First-principles data

monoclinic ZrO2 (space group P21/c), (001) surface, 10.6 Å film / WC / theoretical energy gap 3.9 eV; vs measured: bulk ZrO2 (monoclinic, P21/c): band gap = 5.83 eV (direct)
In8Se5S3 (space group Cm), sheet, 2 layers / PBE+D3(BJ) / harmonic mean of the directional hole effective masses 4.350 m0
Pt2Rh (space group P-3m1), (0001) surface, 6.8 Å thick film / PBE / surface energy γ 1.4 J/m2
SrCuSb (space group P63/mmc), point defect Ge_Sb, site fraction 1/8 / PBE / electronic density of states near the Fermi level (within about 0.4 eV) 0.148 states/eV per atom
WCo (space group P-6m2), (11-20) surface, 5.4 Å thick film / PBE / electronic density of states near the Fermi level (within about 0.2 eV) 1.137 states/eV per atom / spin polarization P close to the Fermi level -4.48 % / highest spin magnetic moment among all atomic sites 0.888 μB
AlIn5As6 (space group Cm) / PET-OMAD-S (machine-learned potential) / formation energy per atom -0.2 eV atom⁻¹
ScInN2, (110)-oriented film, slab thickness ca. 9 Å, Miller indices {100} referred to the underlying cubic lattice / PBEsol / a 4.546 Å / unit-cell edge length b 4.597 Å / mean nearest-neighbour distance 2.215 Å / thickness between the outermost atoms 6.956 Å
TiTaSi4 (space group Amm2), neutral Ta-on-Ti antisite, 30-atom cell, from the pure elements / r2SCAN+rVV10 (remark: doubtful: it includes the strain energy of another functional's geometry) / formation energy 1.0 eV